* Bi3SbTe6 (R-3m), fluorine substituting for tellurium (FTe), chemically ordered alloy, 3a site, 6 Bi neighbors, mean bond length 3.26 Å: r2SCAN+rVV10 distance from the F atom to its nearest neighbour, Bi (charge +1) 2.48 Å, displacement of the F atom from the lattice site (charge +1) 1.21 Å, distance from the F atom to its nearest neighbour, Bi (charge -1) 2.55 Å, displacement of the F atom from the lattice site (charge -1) 1.30 Å